Computed values

monoclinic Ge4PbSi3 in Pm, no. 6 by PET-OMat-S (machine-learned potential) → G_VRH 38.38 GPa, Young's modulus (Voigt–Reuss–Hill average) 94.28 GPa, Voigt-Reuss-Hill Poisson ratio ν_VRH 0.228, longitudinal acoustic velocity (polycrystalline average) 4.694 km/s, polycrystalline shear wave velocity 2.786 km/s, Debye characteristic temperature from elastic data 316.6 K
Ba2NiCu in R3m by SevenNet-0 (machine-learned potential) → ΔEf -0.08 eV atom⁻¹
tetragonal N2SiZn in I-42d, no. 122, +2% biaxial strain in the (110) plane by PBEsol → ΔE vs. the undeformed cell 10.90 meV/atom, ⟨σ∥⟩ (tension positive) 8.375 GPa
Ag3AuInSn in P3m1, on the lattice of Pd3AuInSn by PBEsol → c-axis resistivity scaling figure of merit (ρ0λ) 12.13 10⁻¹⁶ Ω m²
tetragonal LiPSr in P4/nmm, no. 129 by PET-MAD-S 1.6 (machine-learned potential) → ΔEf -1.16 eV atom⁻¹
orthorhombic Ag2F5Sc in Immm, no. 71, at 1.5 GPa by PBEsol (remark: without LO-TO splitting) → highest Γ-point phonon frequency 524 cm⁻¹
monoclinic BrCl2HRb4 in P2/m, no. 10, -1% uniaxial strain along [100] by HSE06 → volume 36.6 Å³ per atom
orthorhombic GeHf2Si2V in Cmmm, no. 65, on the lattice of Ti2VSi2Ge by PBEsol → electronic DOS in a window of about ±0.2 eV centered on the Fermi energy 0.507 states/eV per atom